Ru_Ti at the coincidence-site interface between C54 TiSi2(001) and WC-structure TaN(0001) terminated by Ta, 1 solute per 1.38 nm², 7:19 surface-cell coincidence, twist 4.2°, TaN strain -1.2% and -1.8%, axes set so that a < b < c | r²SCAN (remark: not checked against measurements; an idealized interface, with no sites tried inside the TaN; the host has moments that may be an artifact; the conductor would break within itself first) | surface segregation energy of a substitutional solute from bulk TiSi2 onto the TiSi2 fracture surface (< 0 when bound): -1.02 eV